First-principles data

Task: estimate the HSE06 (relaxed in HSE06) result for oxygen interstitial (O_i) in amorphous In-Ga oxide with In:Ga = 1:1 (at a site where it rests at charge 0 as a peroxide ion, with O bonded to Ga at 1.92 Å, In at 2.27 Å, and O bonded to Ga at 1.91 Å, Ga at 2.05 Å, Fermi level at the conduction band minimum, against ½O2) (remark: a learned potential made the glass; not checked against measurements, and a related check on crystals missed; one site in one model).
Answer: formation energy (charge 0) 0.87 eV, formation energy (charge -1) 0.64 eV and formation energy (charge -2) -0.51 eV

Q: What does HSE06 give for interstitial O near the interface of amorphous Al2O3 on amorphous InGaZnO4 (0.8 Å into the amorphous InGaZnO4 from interface 1, bonded to 1 O at charge +2, bonded to 1 Al + 1 Ga + 1 Zn at charge -2, Fermi level at the VBM of amorphous InGaZnO4, against O2 molecules) (remark: one site in one model; includes a wider rearrangement of the stack; the defect moves or rebonds away from this site; not converged with the cell's size; not checked against measurements)?
A: The formation energy (charge -1) is 2.94 eV and the formation energy (charge -2) is 3.64 eV.

Task: estimate the r²SCAN+rVV10//rev-vdW-DF2 result for atomic H adsorbed on Ru(0001) precovered with 2.9 tmm per nm² (1.02 nm² cell, tmm: trimethylenemethane) (remark: the same calculation in rev-vdW-DF2 missed its lab check on clean surfaces).
Answer: formation energy (against H2(g)) -0.53 eV and change in adsorption energy from the clean surface (positive if weaker) 0.20 eV

Task: estimate the HSE06 (relaxed in HSE06) result for O interstitial in low-density amorphous InGaZnO4 (4.75 g/cm³) (at a site where it rests at charge 0 as a peroxide ion, with O bonded to Ga at 1.90 Å, In at 2.28 Å, and O bonded to Zn at 2.15 Å, In at 2.25 Å, In at 2.26 Å, Fermi level at the conduction band minimum, against ½O2) (remark: a learned potential made the glass; not checked against measurements, and a related check on crystals missed; one site in one model).
Answer: formation energy (charge 0) 0.87 eV and formation energy (charge -1) 0.11 eV